r²SCAN gives PtPdBa6 (P-31c, No. 163) a bulk modulus of 14 GPa. r²SCAN predicts that Al2Rh4FeMn (P4/mmm, No. 123) has a bulk modulus of 210 GPa. r²SCAN predicts that HfZrZn17 (R3m) has a bulk modulus of 112 GPa. r²SCAN predicts that LaNb2Ir2 (I4/mmm) has a bulk modulus of 154 GPa. r²SCAN predicts that Ba2MgZn3Ga4 (P-4m2) has a bulk modulus of 49 GPa. r²SCAN gives DyRu2Ge2 (I4/mmm) a bulk modulus of 149 GPa. r²SCAN predicts that Ni4MnEr (F-43m, No. 216) has a bulk modulus of 153 GPa. r²SCAN predicts that BaAgInF6 (P312) has a bulk modulus of 50 GPa. r²SCAN predicts that CoMnLaGe2 (I-4m2, No. 119) has a bulk modulus of 91 GPa. r²SCAN gives CaCuV2O7 (P2/c) a bulk modulus of 81 GPa. r²SCAN predicts that Cu2CaF9 (P321, No. 150) has a bulk modulus of 31 GPa. r2SCAN+rVV10 gives Bi2Eu4O (I4/mmm, No. 139) a bulk modulus of 48 GPa. r²SCAN predicts that Rh9CrSc2 (P4/mmm, No. 123) has a bulk modulus of 214 GPa. r²SCAN predicts that IrRhHfMg (F-43m, No. 216) has a bulk modulus of 187 GPa. r²SCAN predicts that BaTeO4 (P21/c, No. 14) has a bulk modulus of 56 GPa. r2SCAN+U gives AgCoIrF6 (P-31c) a bulk modulus of 54 GPa. r²SCAN gives GaInTeO6 (P-31c, No. 163) a bulk modulus of 175 GPa. r²SCAN predicts that ZnCu2Ba (R-3m, No. 166) has a bulk modulus of 52 GPa. r²SCAN gives IrNi4La (Cmmm, No. 65) a bulk modulus of 160 GPa. r2SCAN+U gives V3Mn3Ag2O12 (C2/c, No. 15) a bulk modulus of 105 GPa. r²SCAN gives Al3TmC3 (P63/mmc, No. 194) a bulk modulus of 172 GPa. r²SCAN predicts that GaAgY (Imm2, No. 44) has a bulk modulus of 84 GPa. r²SCAN gives PdZrF6 (R-3) a bulk modulus of 12 GPa. r²SCAN gives SnZnAg6 (Amm2, No. 38) a bulk modulus of 94 GPa.